compound; space group; system; method; remark; result
gas-phase ion-pair formation e⁻ + LaH(NEtMe)2 → La(NEtMe)2⁺ (rearranged) + H⁻ + e⁻; -; -; B2GP-PLYP-D3(BJ)//ωB97X-D3(BJ); not checked against measurements; thermochemical threshold energy at 0 K 6.72 eV
amorphous In-Zn oxide (In:Zn = 1:1); -; "O atom (bonded to 1 In and 3 Zn; 3.04 Å from the defect) at interstitial H (charge -1; as a hydroxyl; nearest metals In at 2.2 Å, Zn at 2.3 Å, Zn at 2.3 Å, Zn at 2.5 Å and Zn at 2.8 Å)"; DFT-r2SCAN; "not checked against measurements; a learned potential made the glass; it may ionize in a larger cell; metals trap two of the electrons, and in HSE06 such forms are almost never as stable as charge +1; without the cell's charged background, about 0.2 eV higher per unit of positive charge; with the core hole its sign may differ"; "initial-state O 1s binding-energy shift (relative to its element's mean in the defect-free film) -0.18 eV; initial-state O 1s binding-energy shift (relative to the same atom without the defect) -0.09 eV"
CH₃NC* → CH₂NC* + H* on the Si/Ti-terminated C54-TiSi₂(131) surface (lattice parameters a < b < c); -; -; harmonic transition-state theory on rev-vdW-DF2; this method missed its lab check on barriers; "log10 of the forward rate constant in s⁻¹ (200 °C) 4.7; log10 of the forward rate constant in s⁻¹ (300 °C) 6.0; log10 of the forward rate constant in s⁻¹ (400 °C) 6.9; log10 of the backward rate constant in s⁻¹ (300 °C, per site at unit coverages) 9.7"
amorphous Ga₂O₃; -; "Ga atom (with a share of the trapped electrons; neighbours O at 1.88, 1.91 and 1.94 Å; nearest metal Ga at 2.50 Å; 1.63 Å from the defect) at an O vacancy (charge 0; the missing O was bonded to 3 Ga; nearest metals Ga at 1.5 Å, Ga at 1.6 Å, Ga at 2.1 Å, Ga at 3.2 Å and Ga at 3.4 Å)"; r2SCAN ΔSCF; "not checked against measurements; a learned potential made the glass"; core-level Ga 2p binding-energy shift (relative to its element's mean in the defect-free film) -0.39 eV
aluminum nitride (AlN); P6₃mc, hexagonal; ordered Bi-for-N substitution (1 per 8 N sites), wurtzite, charge-neutral Al₈N₇Bi supercell, space group P3m1, (101̄0)[1̄21̄0] shear, other stress components relaxed; DFT-PBEsol; -; "true shear stress (at 19.2% shear strain) 8.15 GPa; true shear stress (at 20.1% shear strain) 7.99 GPa"
alpha-alumina; -; Ni_Al defect, charge 0, spin 1/2, about C1 symmetry, nucleus: O with 3 Al at 1.84 to 1.94 Å and 1 Ni at 1.94 Å, 1.94 Å from the atom with the most spin; PBEsol on HSE06 geometries; the sign means little, as η is near 1; quadrupole coupling eQVzz/h of ¹⁷O -3.50 MHz
Mn diffusion along the coincidence interface of Cu(111) with C-terminated 3C-SiC(-1-1-1); -; 13:9 lattice match, 13.9° rotation, strains of -1.4% and -1.4% in SiC; RPBE; "the same calculation in r2SCAN missed its lab check; an idealized interface"; "activation energy including any defect formation (along [-101]) 1.02 eV; activation energy including any defect formation (along [1-21]) 1.02 eV; activation energy in the easiest direction minus the bulk's -0.63 eV; activation energy in the easiest direction minus the bulk's, plus the segregation energy -1.24 eV"
β-Si3N4(0001) with 6.0 NH2 and 6.0 NH per nm²; -; "band of the rock of CH3 bonded to C (mixed with the rock of CH3 bonded to N; one mode per cell) at the reacting site after the step N-Hf(NH2)(NEtMe)2* + NH3 → N-Hf(NH2)2(NEtMe)* + HNEtMe (earlier: Hf(NEtMe)4 binds at N-H and loses NEtMe as HNEtMe, then NH3 replaces the grafted group's NEtMe with NH2, releasing HNEtMe), 1.5 nm² cell"; r2SCAN+rVV10; "such values missed their lab check in r2SCAN+rVV10; the product may have lower forms"; harmonic wavenumber 1088 cm-1
luzonite Ga₀.₇₅Al₀.₂₅As; -; Sr_Al defect, ordered phase of the alloy; r2SCAN with HSE06 band edges; "a lower state may be missing; this method missed its lab check"; "transition level above valence band (0/-1) 0.48 eV; transition level below conduction band (0/-1) 1.19 eV"
Si(110), with one H on each top Si atom; -; reaction Si-H* + InMe3 → Si-InMe2* + CH4 (ligand exchange on a hydrogen-ended surface), 1.25 nm² cell; transition-state theory on HSE06-D3(BJ)//r2SCAN+rVV10; not checked against measurements; "log10 of the rate of crossing the barrier in s⁻¹ (from the gas at 1 Torr, per free site, 100 °C) -10.2; log10 of the rate of crossing the barrier in s⁻¹ (from the gas at 1 Torr, per free site, 200 °C) -8.0; log10 of the rate of crossing the barrier in s⁻¹ (from the gas at 1 Torr, per free site, 300 °C) -6.6; log10 of the rate of crossing the barrier in s⁻¹ (from the gas at 1 Torr, per free site, 400 °C) -5.5; log10 of the rate constant of crossing the barrier in s⁻¹ (from the adsorbed state, 100 °C) -4.5; log10 of the rate constant of crossing the barrier in s⁻¹ (from the adsorbed state, 200 °C) -0.9"
platinum dialuminide (PtAl₂); Fm3̄m, cubic; S at a vacancy trap on the Pt sublattice, vacancy creation plus S insertion beside 8 Al, H₂S dissociating to supply S and give off H₂, removed Pt at the pure element's chemical potential; r2SCAN+rVV10 on rescaled r2SCAN geometries; not checked against measurements; "solution energy (without zero-point energy) 1.25 eV; solution energy (with zero-point energy from r2SCAN) 1.14 eV"
ruthenium dioxide (RuO₂); P4₂/mnm, tetragonal; rutile-type lattice, shear plane (110), shear direction [001], with relaxation of all other stresses; DFT-r2SCAN; "run without spin, though a magnetic state lies lower at the highest stress; past the peak, where the crystal may have given way; past the first instability in r2SCAN"; strain normal to the plane (at 29.3% shear strain) 7.8 %
amorphous phase of In-Ga-Zn-O with 2:3:1 cation stoichiometry; -; O atom (neighbours Ga at 1.85 Å (which has 5 O), Ga at 2.08 Å (5 O), In at 2.22 Å (6 O)), defect-free, melt-quenched sample 6, broadened by 1 eV, energy scale aligned to the experimental peak of ZnO; r2SCAN with a full core hole; "such values missed their lab check; a learned potential made the glass"; "onset of the O K-edge absorption (where the cross-section reaches 0.25 Mb) 531.51 eV; centroid of the O K-edge absorption (over 528 to 548 eV) 538.45 eV; peak energy of the O K-edge absorption (1st of 3 peaks) 533.0 eV; peak energy of the O K-edge absorption (2nd of 3 peaks) 534.8 eV; peak energy of the O K-edge absorption (3rd of 3 peaks) 538.8 eV"
m-zirconia; -; V_O–Y_Zr, q = 0, S = 1/2, 3-fold coordinated O site with a mean Zr–O distance of 2.09 Å, approximate C1 symmetry; r2SCAN on HSE06 geometries; -; "net spin on all the O atoms 0.30 electrons; net spin on all the Y atoms 0.14 electrons; net spin on all the Zr atoms 0.56 electrons"
a-In-Ga-Zn-O (In:Ga:Zn = 4:2:3) containing an O_i defect; -; at a site where it rests at charge 0 as a peroxide ion, with O bonded to In at 2.12 Å, In at 2.20 Å, In at 2.55 Å, and O bonded to Zn at 1.94 Å, In at 2.18 Å, Ga at 2.23 Å, Fermi level at the conduction band minimum, against ½O2; DD-PBE0; "a learned potential made the glass; not checked against measurements, and a related check on crystals missed; a single hole may be bound too weakly; one site in one model; includes a lasting rearrangement of the glass"; formation energy (charge -1) 0.01 eV
F-43m AlP host with beryllium incorporated at 3.12% of the aluminum lattice positions (7.6×10²⁰ cm⁻³); -; periodic dopants in the neutral charge state, lattice vectors of the r2SCAN-relaxed undoped host, spin-orbit effects omitted; DFT-r2SCAN; the same calculation in HSE06 missed its lab check; "optical effective mass (undoped host with as many holes in rigid bands) 0.642 m_e; unscreened plasma energy (undoped host with as many holes in rigid bands) 1.28 eV"
ordered In₀.₅Al₀.₅P; P4̄m2, tetragonal; Sr_Al defect, μi = μi(pure element) for every species; rev-vdW-DF2 with HSE06 band edges; "not converged with the cell's size; not checked against measurements"; "formation energy with Fermi level in mid gap 0.99 eV; most stable charge with Fermi level in mid gap -1 e"
wurtzite ZnO, clean (101̄0) surface; -; ordered monolayer of the alcohol C8H18O (R-OH → RO* + H*, R = octyl, H* on a surface anion), coverage 2.98 molecules nm⁻², 1 per surface cell; rev-vdW-DF2; this kind of calculation missed its lab check; monolayer thickness (from the uncoated surface's top atom to the molecules', not counting H) 6.6 Å
TaSi2; P6222; dissolved Ir, rich limits set by the pure elements or spontaneous vacancies, ignoring other compounds; optB86b-vdW on r2SCAN geometries; the same calculation in r2SCAN missed its lab check; "equilibrium activation energy of diffusion by Si vacancies, from its most stable site (Ta-rich) 1.92 eV; equilibrium activation energy of diffusion by Si vacancies, from its most stable site (Si-rich) 3.56 eV"
bare Rh(111); -; "band of the symmetric Rh-O stretch of O bonded to C and three Rh (mixed with the skeletal bend at Rh bonded to O and 9 Rh; one mode per cell) at the reacting site before the step OMe* + H* → MeOH (earlier: MeOH dissociates at a bond to H), 1.0 nm² cell"; rev-vdW-DF2; such values missed their lab check in r2SCAN+rVV10; harmonic wavenumber 317 cm-1
atomic O adsorbed on the Al/Cu-terminated (001) surface of η2-CuAl (axis setting b < c < a); -; A = 1.23 nm²; RPBE//rev-vdW-DF2; "not checked against measurements; the surface itself rearranges; lies above a mixture of thinner and denser layers in rev-vdW-DF2"; mean formation energy per adsorbate (4.1 per nm², against O2(g)) -3.43 eV
an α-In2Se3-type monolayer of Al2SSe2 (Se-Al-S-Al-Se from the bottom); -; in a form that is polar, but stacked as AbBaC, on its own relaxed lattice; DFT-PBEsol; not checked against measurements; energy relative to the polar form 9.52 meV per 5-atom cell
reaction HfCpNCl* + H* → HfCpN* + HCl* on Hf/N-terminated HfN(100); -; -; harmonic transition-state theory on r2SCAN+rVV10//rev-vdW-DF2; "the same calculation in rev-vdW-DF2 missed its lab check on barriers; only an estimate, as no saddle converged; a reactant or product has no intact minimum"; "log10 of the forward rate constant in s⁻¹ (200 °C, per site at unit coverages) -30.3; log10 of the forward rate constant in s⁻¹ (300 °C, per site at unit coverages) -22.7; log10 of the forward rate constant in s⁻¹ (400 °C, per site at unit coverages) -17.4"
surface reaction MoOCl₄* → MoCl₄* + O* on silicon-terminated tetragonal MoSi₂(112) precovered with 6.5 CH₃/nm²; -; A = 1.24 nm²; harmonic transition-state theory on RPBE//rev-vdW-DF2; "the layer has a lower arrangement that the search missed; the saddle has no imaginary mode on a rigid slab; the surface itself rearranges; the layer rearranges into a higher form than its reference, and a lower one may exist; may include a further rebuilding of the surface; any barrier to entering the layer is left out; may be too fast, as any rise to the separated fragments isn't counted"; log10 of the reaction probability per collision from the gas (300 °C, if the layer doesn't block it) -27.6
zinc-blende SiGe; F-43m; B on Ge's site next to interstitial F, an ordered alloy, charge -1, spin 1/2, about Cs symmetry, nucleus: Ge with 4 Si at 2.40 to 2.41 Å, 3.25 Å from the atom with the most spin; DFT-HSE06; "this charge is never the stable one; probably depends on the cell's size"; "net spin on the atom (in its Voronoi cell) 0.022 electrons; net s spin on the atom (in its PAW sphere) 0.006 electrons; net p spin on the atom (in its PAW sphere) -0.004 electrons; net d spin on the atom (in its PAW sphere) 0.005 electrons"
wurtzite gallium nitride; -; Sn_Ga–Mn_Ga, charge 0, spin 5/2, about C1 symmetry, nucleus: Mn with 4 N at 2.05 to 2.09 Å, part of the defect and with the most spin; DFT-HSE06; not checked against measurements; "quadrupole coupling eQVzz/h of ⁵⁵Mn 16.1 MHz; field-gradient asymmetry η 0.44"
fluorinated rutile GeO2(110), with 5.6 terminal F and 5.6 bridging F per nm²; -; recoil ejection of O from the surface, O recoil perpendicular to and away from the surface, site 1.85 Å below the outermost atom, 3 O–Ge surface bonds, cell area 1.07 nm², 0 K; r2SCAN molecular dynamics; not checked against measurements; "threshold recoil energy 11.0 eV; ratio of the threshold recoil energy to the frozen-atom removal energy 1.40"
amorphous phase of In-Ga-Zn-O with 1:1:4 cation stoichiometry; -; O atom (bonded to 1 Ga and 2 Zn at 1.79 to 1.95 Å), pristine structure from quench run 6; DFT-r2SCAN; "such values missed their lab check; a learned potential made the glass"; "quadrupole coupling C_Q of ¹⁷O 4.80 MHz; field-gradient asymmetry η 0.63"
IrCl(CO)₃ + SiH₂Cl₂ → IrH(SiHCl₂)Cl(CO)₃ (gas phase, oxidative addition); -; -; r2SCAN-D4//ωB97X-D3(BJ); the same calculation in ωB97M-V missed its lab check on activation energies; activation enthalpy at 298 K (from separated reactants, singlet path) 9.6 kJ/mol
*CHOH → *HCO + *H on the Si/Ti-terminated Ti₅Si₃(0001) facet; -; -; harmonic transition-state theory on r2SCAN+rVV10//rev-vdW-DF2; "the same calculation in rev-vdW-DF2 missed its lab check on barriers; run without spin, with rev-vdW-DF2's change with spin added; the program warned about an electronic state"; "log10 of the forward rate constant in s⁻¹ (200 °C) 7.8; log10 of the forward rate constant in s⁻¹ (300 °C) 8.8; log10 of the forward rate constant in s⁻¹ (400 °C) 9.5; log10 of the backward rate constant in s⁻¹ (300 °C, per site at unit coverages) -12.8"
rhenium (Re); P6₃/mmc, hexagonal; Be impurity; optB86b-vdW on r2SCAN geometries; the same calculation in r2SCAN missed its lab check on differences between solutes; equilibrium activation energy of diffusion by vacancies, from its most stable site 4.67 eV
V_Ge center in the near-interface region of SiO₂-on-Si₀.₅Ge₀.₅(001) with Si₀.₅Ge₀.₅ strained in plane to Si; -; depth in Si₀.₅Ge₀.₅ = 9.0 Å relative to interface 2, first-shell neighbours 2×Ge, 2×Si; DFT-HSE06; "one site in one model; one charge is only metastable; the defect moves or rebonds away from this site; this method missed its lab check; includes rebonding"; "vertical level above valence band of Si0.5Ge0.5 (charge -4 to -3) 1.09 eV; relaxation energy after the vertical transition (charge -4 to -3) 0.18 eV; mass-weighted displacement ΔQ between the charge states (-3/-4) 5.2 amu^½ Å"